HSE06 gives a complex of an O-site vacancy and In on the Hf site (V_{O}–In_{Hf}) in monoclinic hafnium(IV) oxide (P21/c) (charge -2, spin 1/2, on the O site with 3 Hf at a mean 2.08 Å, about C1 symmetry, nucleus: Hf with 7 O at 2.05 to 2.23 Å, 3.42 Å from the atom with the most spin) (remark: hardly checked against measurements for such a metal; the orbital term is left out, and may be large; the isotropic part lacks core polarization) an isotropic ¹⁷⁷Hf hyperfine coupling a of 21.9 MHz and an axial ¹⁷⁷Hf hyperfine coupling b (A∥ = a + 2b) of -0.66 MHz.